Computed values

crystal	method	remark	adatom–Ni bond length (shortest) at the most stable site [Å]	zad − z_top(clean) at the lowest-energy site [Å]	Bader charge q in the most favorable site [e]	absolute Hirshfeld spin moment of the adatom at its most stable site [μB]
single W adatom on Cu(100) with Ni in a quarter of its top layer	r2SCAN+rVV10	functionals disagree on its spin; the added element's arrangement is assumed	2.25	1.53	0.35	2.29
P monomer on Ni(100)	RPBE	-	2.19	1.28	-0.24	0.00